Calculated properties

CH3CHCHC(CH3)O adsorbed on Mo(110) was studied in rev-vdW-DF2, where its smallest bond length between C of the adsorbate and Mo of the surface equals 2.15 Å, its smallest bond length between H of the adsorbate and Mo of the surface equals 2.04 Å, its smallest bond length between O of the adsorbate and Mo of the surface equals 2.12 Å, its r_max(C–H), adsorbate-internal bonds equals 1.15 Å, its longest carbon-carbon bond length in the adsorbate equals 1.52 Å and its C-O bond length of the adsorbed species equals 1.48 Å.